Computed values

Formula, Functional, Remark, Result
C6H6* + O* → cyclo[CCHCHCHCHCH]* + OH* on the Ru(10-11) surface, harmonic transition-state theory on rev-vdW-DF2, this method missed its lab check on barriers, "log10 of the forward rate constant in s⁻¹ at 200 °C, per site at unit coverages -1.8; log10 of the forward rate constant in s⁻¹ at 300 °C, per site at unit coverages 0.8; log10 of the forward rate constant in s⁻¹ at 400 °C, per site at unit coverages 2.6; log10 kb (s⁻¹ per site, unit coverages) at 300 °C 5.0"
reaction MoCp(CO)2(NO)* → Mo(cyclo[CCHCHCHCH])(CO)2(NO)* + H* on Mo(110), harmonic transition-state theory on r2SCAN+rVV10//rev-vdW-DF2, the same calculation in rev-vdW-DF2 missed its lab check on barriers; it probably has a faster way to split, base-10 logarithm of the forward reaction rate constant in s⁻¹ at 200 °C -7.8; base-10 logarithm of the forward reaction rate constant in s⁻¹ at 300 °C -4.2; base-10 logarithm of the forward reaction rate constant in s⁻¹ at 400 °C -1.7; log₁₀ of the surface reaction probability per collision from the gas phase at 300 °C 0.0